DFT results

[WC] 211 MAX phase vanadium aluminum carbide, under uniaxial strain of +2.4% in the [11-20] direction: density of states within about 0.2 eV of the Fermi level = 0.577 states/eV per atom
[DFT (PBE)] AlCu [Pm-3m, No. 221], under 6 GPa pressure: density of states within about 0.2 eV of the Fermi level = 0.317 states/eV per atom
[DFT (PBE)] Ru2TaTi [P4/mmm, No. 123]: density of states within about 0.2 eV of the Fermi level = 0.838 states/eV per atom, mean Fermi velocity = 3.146 10⁵ m/s
[DFT (PBEsol)] Co2NiPt [P3m1, No. 156], -2.4% uniaxial deformation along [1-100], cell otherwise fixed: density of states within about 0.2 eV of the Fermi level = 0.859 states/eV per atom, mean Fermi velocity = 3.624 10⁵ m/s, spin polarisation near the Fermi level = -59.30 %, largest spin moment on one atom = 1.724 μB, uniaxial stress, positive in tension = -11.12 GPa
[PW91] LaSnRuTiO6 [F-43m]: density of states within about 0.2 eV of the Fermi level = 0.347 states/eV per atom, spin polarisation near the Fermi level = -62.76 %, largest spin moment on one atom = 0.679 μB
[PW91] S3SeWZr [P3m1, No. 156], under 2 GPa pressure: density of states within about 0.2 eV of the Fermi level = 0.279 states/eV per atom
[DFT (PBEsol)] AgMo [Cmmm, No. 65]: density of states within about 0.2 eV of the Fermi level = 0.653 states/eV per atom, mean Fermi velocity = 5.915 10⁵ m/s
[DFT (PBEsol)] Ru3Ir2Co [P-3m1], +1.5% uniaxial strain along [0001]: density of states within about 0.2 eV of the Fermi level = 1.061 states/eV per atom, spin polarisation near the Fermi level = -8.56 %, largest spin moment on one atom = 1.353 μB, energy relative to the unstrained cell = 5.186 meV/atom, uniaxial stress, positive in tension = 8.585 GPa